With HISS+SOC, we obtain for Ag6As2O6SeS in R3 a calculated band gap of 2.01 eV.

Calculations on ZnTi$_5$ in No. 187 (same cell size and shape as MgTi$_5$) with HSEsol yield a calculated band gap of 0.00 eV.

Calculations on IrSnTe in No. 14 ((001) biaxial strain, ε = -3%) with r2SCAN meta-GGA yield a calculated band gap of 0.16 eV.

With HSE06+D3(BJ), we obtain for InGaSe$_3$ in No. 36 a calculated band gap of 1.81 eV.

Experimentally, unstrained VO2 (P21/c) has a band gap of 0.7 eV (300 K). Calculations on VO2 in Pnnm (on the lattice of MnO2) with r2SCAN meta-GGA yield a calculated band gap of 0.00 eV.

Calculations on Si$_4$GeC$_3$ in No. 215 ((001) biaxial strain, ε = +1.6%) with HSE03 yield a calculated band gap of 0.00 eV.

Calculations on Ca2ZrTiN4 in P4mm with DFT-LDA yield a calculated band gap of 0.92 eV.

With HSEsol, we obtain for CsRb2BiF6 in R3 a calculated band gap of 6.19 eV.

With HSE06 hybrid DFT, we obtain for InB$_3$N$_4$ in No. 6 a calculated band gap of 1.44 eV.

With DD-RSH-CAM, we obtain for InNbO$_4$ in No. 12 a calculated band gap of 6.48 eV.

Calculations on MgZrCo in Cmcm (at 3 GPa) with DFT-LDA yield a calculated band gap of 0.00 eV.

With MS-PBEl, we obtain for Pd$_5$CdAs in No. 123 (same cell size and shape as Pd$_5$InAs) a calculated band gap of 0.00 eV.

Calculations on MgCd2Se2Te in Cm with GLLB-SC yield a calculated band gap of 2.00 eV.

Calculations on SnGe$_3$Te$_4$ in No. 221 with DFT-LDA yield a calculated band gap of 0.00 eV.

Experiment gives unstrained Au3Cu (ordered L1_2, Pm-3m) a band gap of 0 eV (metallic, no gap). With HSE06 hybrid DFT, we obtain for Au3Cu in Pm-3m (-4.5% uniaxial strain along [111]) a calculated band gap of 0.00 eV.

With B3LYP, we obtain for Al$_2$SiSe in No. 122 a calculated band gap of 2.43 eV.